Simulation summary

Calculations on the (112̄0) surface plane of Cs₂O (#166) (8.5-Å-thick slab) with PET-OMat-S+D3(BJ) (machine-learned potential) yield an E_surf of 0.25 J m⁻².
With r2SCAN meta-GGA, we obtain for the (010) surface plane of Zn₂CdMgO₄ (#38) (7.9-Å-thick slab) an E_surf of 2.63 J m⁻².
With r2SCAN meta-GGA, we obtain for the (11-20) surface of SiC (R-3m) (10.8 Å film) an E_surf of 2.75 J m⁻². In the lab, SiC (hexagonal, P63mc) shows a mean surface energy of 3 J/m².
Calculations on the (100) surface plane of Al₂Sc₃N₅ (#12) (3.5-Å-thick slab) with DFT (PBE) yield an E_surf of 1.98 J m⁻².
With DFT-LDA, we obtain for the (110) surface plane of Pb₂SSe (#123) (9.0-Å-thick slab) (remark: doubtful: it includes the strain energy of another functional's geometry) an E_surf of 0.43 J m⁻².
Calculations on the (112̄0) surface plane of Hg₂PBr (#160) (6.5-Å-thick slab) with PW91 (remark: doubtful: it includes the strain energy of another functional's geometry) yield an E_surf of 0.05 J m⁻².
Calculations on the (001) surface plane of Al (4.0-Å-thick slab) with PET-OMat-S (machine-learned potential) yield an E_surf of 0.96 J m⁻². Experimentally, Al (fcc, Fm-3m) has a mean surface energy of 1.14 J/m².
Calculations on the (11-20) surface of Ga2AlN3 (P3m1) (4.8 Å film) with WC (remark: doubtful: it includes the strain energy of another functional's geometry) yield an E_surf of 2.24 J m⁻².